r²SCAN molecular dynamics predicts that the recoil ejection of SiHCl2 from the surface of (110)-oriented Si slab with one Si-H bond per top atom, to which 1.6 HCl per nm² is then added (single 4.212 eV recoil event, entire SiHCl2 fragment knocked perpendicularly away from the surface, initially held by 1 Si–Si bond with its Si atom 1.09 Å lower than the highest atom, lateral cell area 1.25 nm², 0 K) has a change in SiHCl2 height from 0 to 18.39 fs of 0.510 Å, a change in SiHCl2 height from 0 to 40.39 fs of 1.05 Å, a change in SiHCl2 height from 0 to 64.59 fs of 1.53 Å, a change in SiHCl2 height from 0 to 97.59 fs of 2.01 Å and a change in SiHCl2 height from 0 to 156.99 fs of 2.50 Å.